DFT results

an interstitial N2 molecule in amorphous In-Ga-Zn oxide (In:Ga:Zn = 1:3:2), at a site beside a void where it rests at charge 0 as an N2 molecule, with N bonded to no metal, and N bonded to no metal, Fermi level at the conduction band minimum, against N2 gas / HSE06 hybrid DFT (remark: a learned potential made the glass; not checked against measurements; without dispersion; one site in one model) / E_form, charge state 0: 1.26 eV